{"compound": "Ga1 In1 Sb2", "space_group": "Cm", "system": "P1 order", "method": "MACE-MPA-0 (machine-learned potential)", "formation energy from the elements [eV per atom]": -0.13}
{"compound": "Cd1 Sb1 Te3", "space_group": "C2/m", "method": "PET-OMat-S (machine-learned potential)", "remark": "doubtful: it includes the strain energy of another functional's geometry", "formation energy from the elements [eV per atom]": -0.02}
{"compound": "Mo1 Se6 Ti2", "space_group": "C2/m", "method": "rVV10", "formation energy from the elements [eV per atom]": -0.83}
{"compound": "Hf1 K1 Li1 N2", "space_group": "P-4m2", "method": "PET-OMat-S (machine-learned potential)", "formation energy from the elements [eV per atom]": -0.96}
{"compound": "Ba2 Co1 Mn1 O6", "space_group": "P4/mmm", "method": "DFT (PBE)", "remark": "doubtful: it includes the strain energy of another functional's geometry", "formation energy from the elements [eV per atom]": -1.97}
{"compound": "Pt1 S2 Se2 Sn1", "space_group": "Pm", "method": "MACE-MPA-0+D3(BJ) (machine-learned potential)", "formation energy from the elements [eV per atom]": -0.44}
{"compound": "Ga3P2As", "space_group": "P-3m1", "method": "r²SCAN+D3(BJ)", "remark": "doubtful: it includes the strain energy of another functional's geometry", "formation energy from the elements [eV per atom]": -0.07}
{"compound": "NaTl-type NaIn", "method": "PBE+D3(BJ)", "formation energy from the elements [eV per atom]": -0.19}
{"compound": "Cd3S2Se", "space_group": "P31m", "method": "DFT (PBEsol)", "formation energy from the elements [eV per atom]": -0.60}
{"compound": "Pb3HfTi2O9", "space_group": "Cmmm", "method": "DFT (PBEsol)", "formation energy from the elements [eV per atom]": -2.44}
{"compound": "In1 Sb3 Se2 Te4", "system": "atomically thin sheet", "method": "PET-OMAD-S (machine-learned potential)", "formation energy from the elements [eV per atom]": -0.20}
{"compound": "Cl6 Si1 Zn1", "space_group": "P3", "method": "AM05", "remark": "doubtful: it includes the strain energy of another functional's geometry", "formation energy from the elements [eV per atom]": -0.97}
{"compound": "TeSe", "space_group": "I4/mmm", "method": "PET-MAD-S 1.6 (machine-learned potential)", "formation energy from the elements [eV per atom]": 0.11}
{"compound": "Co8 La3 P8 Pr1", "space_group": "P4/mmm", "method": "DFT (PBE)", "formation energy from the elements [eV per atom]": -1.01}
{"compound": "Hf1 Sn1 Te4", "space_group": "Imma", "method": "LAK", "remark": "doubtful: it includes the strain energy of another functional's geometry", "formation energy from the elements [eV per atom]": -0.37}
{"compound": "Au2Ge2Se5", "space_group": "P-3m1", "method": "PET-OMat-S (machine-learned potential)", "formation energy from the elements [eV per atom]": -0.05}